DFT results

Q: What does RPBE give for Rh self-diffusion along the coincidence interface of Rh(111) with TiN(001) (16:11 coincidence cell, rotation angle 4.3°, TiN strained by 2.4% and -0.8%) (remark: the same calculation in r2SCAN missed its lab check; an idealized interface)?
A: The Rh vacancy formation energy is 0.99 eV and the E_f(Rh_i) is 3.30 eV.

Q: What does RPBE give for Rh self-diffusion along the Σ5 (310)[001] symmetric tilt grain boundary in fcc Rh (remark: the same calculation in r2SCAN missed its lab check)?
A: The Rh vacancy formation energy is 1.23 eV and the E_f(Rh_i) is 1.00 eV.

Q: What does RPBE give for Rh self-diffusion along the coincidence interface of Rh(111) with Ta-terminated WC-type TaN(0001) (16:13 coincidence cell, rotation angle 13.9°, TaN strained by 1.5% and 1.5%) (remark: the same calculation in r2SCAN missed its lab check; an idealized interface)?
A: The Rh vacancy formation energy is 1.26 eV and the E_f(Rh_i) is 4.30 eV.

Task: estimate the rev-vdW-DF2 result for Rh self-diffusion along the coincidence interface of Rh(111) with two sheets of graphene (matched at 13:16 surface cells, rotated by 13.9°, graphene strained by -1.6% and -1.6%) (remark: the same calculation in r2SCAN missed its lab check; an idealized interface).
Answer: Rh vacancy formation energy 1.32 eV and E_f(Rh_i) 1.12 eV